Simulation summary

A neutral Hf interstitial in Hf2CSi [P63/mmc] (32-atom cell) was studied in DFT-PBEsol (remark: doubtful: the result may have an error that comes from the set-up or the analysis), where its maximum host-atom displacement Δr_max equals 2.429 Å.

Mn3Fe6CoNi5 [Cm, #8] was studied in DFT-PBEsol (remark: doubtful), where its cell volume per atom equals 10.3 Å³/atom.

Within DFT-HSE06, Ir(Rh) (14-fold site) in Rh3NiAl4 [P4/mmm, #123] (1/12 substitution) is found to have a ΔE_sub of 0.36 eV.

Rh8ScSn15 [Imm2] was studied in DFT-HSE06, where its near-Fermi-level density of states (DOS, window half-width ≈ 0.4 eV) equals 0.305 states/eV per atom.

Ga(Ge) in BaAl2Ge2 [I4/mmm, #139] (1/10 substitution) was studied in DFT-r2SCAN (remark: doubtful: it includes the strain energy of another functional's geometry), where its ΔE_sub equals 0.56 eV.

The (100) surface of Co3PtPd2 [C2/m] (16.4 Å film) was studied in HSE12s, where its near-Fermi-level density of states (DOS, window half-width ≈ 0.2 eV) equals 0.312 states/eV per atom, its spin polarisation of the electronic states near the Fermi level equals -16.02 % and its largest on-site spin moment equals 2.606 Bohr magnetons.

The (010) surface of Ca4PdIn [C2/c] (13.8 Å film) was studied in DFT-r2SCAN, where its mean nearest-neighbour (NN) spacing equals 3.081 Å, its film thickness measured between the outermost atomic centers equals 11.80 Å and its smallest interatomic separation equals 2.989 Å.

The (1 1 0) face of L21 MnCu2Al (d_slab = 6.2 Å) was studied in DFT-r2SCAN, where its near-Fermi-level density of states (DOS, window half-width ≈ 0.2 eV) equals 0.408 states/eV per atom and its largest on-site spin moment equals 4.178 Bohr magnetons.

Ga(Zn) (site 2 of 3) in Sr2Zn4In3Ge [C222, #21] (1/12 substitution) was studied in DFT-r2SCAN, where its near-Fermi-level density of states (DOS, window half-width ≈ 0.4 eV) equals 0.320 states/eV per atom.

Within DFT-r2SCAN, Al(B) in Ga4BAs5 [R3m, #160] (1/4 substitution) is found to have an a-axis lattice constant of 3.927 Å, a c of 48.02 Å, an average nearest-neighbor distance at the 4-coordinate dopant site of 2.499 Å and a relative change in volume per atom of 2.002 %.

N(C) in TiTaAlC [P-6m2, #187] (1/8 substitution) was studied in PET-OMAD-S (machine-learned potential), where its ΔE_sub equals -1.55 eV.

ScHf3Al8 [P3m1, #156] was studied in optB88-vdW, where its near-Fermi-level density of states (DOS, window half-width ≈ 0.4 eV) equals 0.419 states/eV per atom.

Within DFT-r2SCAN, elpasolite Cs2NaLaCl6 is found to have a calculated electronic band gap of 5.41 eV.

Within MACE-MPA-0 (machine-learned potential), Co2Ni3Pt5Cu6 [P1, #1] is found to have a ΔH_f of -0.04 eV/atom.

The (11-20) face of TiNiAl2 [P3m1, #156] (d_slab = 5.6 Å) was studied in HISS, where its calculated electronic band gap equals 0.00 eV.

Within DFT-r2SCAN, the (110) surface of Zr4CN [I41md] (8.1 Å film) is found to have a work function of 3.13 eV.

W(Cr) in CrFeAs [P-62m, #189] (1/9 substitution) was studied in DFT-HSE06 (remark: not the ground state), where its near-Fermi-level density of states (DOS, window half-width ≈ 0.4 eV) equals 0.255 states/eV per atom, its spin polarisation of the electronic states near the Fermi level equals -6.36 %, its M_tot per cell equals 43.74 Bohr magnetons and its largest on-site spin moment equals 3.191 Bohr magnetons.

Within r2SCAN+SOC, neutral V(Cu) in Ag3Cu [P4/nmm, #129] (simulation box of 32 atoms) is found to have a near-Fermi-level density of states (DOS, window half-width ≈ 0.4 eV) of 0.276 states/eV per atom.

Within DFT-r2SCAN, neutral V(Zr) (next to 12 Mn and 4 Zr) in Zr3Mn8Ga [P3m1, #156] (simulation box of 36 atoms) (remark: doubtful: the cells may be in different spin or electronic states, so their differences needn't come from the stated change) is found to have a M_tot per cell of 10.11 Bohr magnetons and a largest on-site spin moment of 2.466 Bohr magnetons.

Within SG4, neutral V(Pt) in PtAu [P4/nmm, #129] (supercell size: 36 atoms, chemical potential limit: Pt-rich) (remark: doubtful: it includes the strain energy of another functional's geometry) is found to have a defect formation enthalpy ΔH_f of 1.40 eV.

Within DFT-PBEsol, Zn3TeSe2 [I212121] is found to have a strong-absorption onset (α = 10 μm⁻¹) of 2.379 eV, a reflectance at 589 nm of 36.36 %, an optical constant n at 589 nm of 4.016, an imaginary part of the refractive index at 589 nm of 0.282, an optical constant n at 193 nm of 1.419 and an imaginary part of the refractive index at 193 nm of 2.366.

Within HSE12s, Ga(Ru) in Heusler NbRu2Al (1/16 substitution) is found to have a near-Fermi-level density of states (DOS, window half-width ≈ 0.4 eV) of 0.257 states/eV per atom.

Within DFT-PBEsol, the (1 0 1) face of Ti4WGe3 [I4/mcm, #140] (d_slab = 11.3 Å) is found to have a near-Fermi-level density of states (DOS, window half-width ≈ 0.2 eV) of 0.926 states/eV per atom.

The (0 1 0) face of WMoGeSi3 [Cmcm, #63] (d_slab = 11.9 Å) was studied in DFT-r2SCAN, where its mean nearest-neighbour (NN) spacing equals 2.557 Å, its film thickness measured between the outermost atomic centers equals 10.99 Å and its smallest interatomic separation equals 2.431 Å.

Li(Ge) in orthorhombic CuGeO3 (1/6 substitution) was studied in DFT-r2SCAN (remark: not the ground state; doubtful: it includes the strain energy of another functional's geometry), where its ΔE_sub equals 3.23 eV.

Within DFT-r2SCAN, Ag substituting for Ir (site 2 of 4) in La3Ir8In [Cm] (1 in 24) is found to have a ΔE_sub of 0.47 eV.

A (001) surface slab of CrAl12 (with a thickness of about 8 Å) was studied in DFT-PBEsol, where its total magnetic moment per atom equals 0.06 μB/atom.

The (1 1 0) face of Ir3Ni [Pmmm, #47] (d_slab = 4.4 Å) was studied in DFT-r2SCAN, where its work function equals 5.36 eV.

Neutral V(O) in rock-salt ZnO [Fm-3m, #225] (simulation box of 32 atoms) was studied in DD-PBE0, where its calculated largest eigenvalue gap in the neighborhood of the Fermi level equals 2.518 eV and its calculated energy gap between occupied and unoccupied states equals 2.518 eV. When undoped ZnO (wurtzite, P63mc) is measured, the band gap is 3.4 eV (300 K).

Mo(W) (site 3 of 3) in W3ReSe8 [Pmm2, #25] (1/6 substitution) was studied in PET-MAD-S 1.6 (machine-learned potential) (remark: doubtful: it includes the strain energy of another functional's geometry), where its ΔE_sub equals -0.40 eV.

Within BEEF-vdW, N(B) (next to 5 B and 1 C) in rhombohedral B13C2 (1/52 substitution) is found to have a near-Fermi-level density of states (DOS, window half-width ≈ 0.4 eV) of 0.168 states/eV per atom.

Neutral V(Cu) in ScCu2Si2 [I4/mmm, #139] (25-atom host supercell, chemical potentials taken from the elemental phases) was studied in DFT-r2SCAN, where its defect formation enthalpy ΔH_f equals 1.03 eV.